When Zn5HgSe3Te3 (P3m1) is calculated with HSE, the unit-cell parameter a is 4.238 angstrom, the unit cell dimension c is 20.87 angstrom, the D_calc is 5.869 g/cm³, the average nearest-neighbor distance ⟨d_NN⟩ is 2.544 angstrom, the minimum first-shell distance around Se is 2.467 angstrom and the longest Se bond length in the first coordination shell is 2.653 angstrom.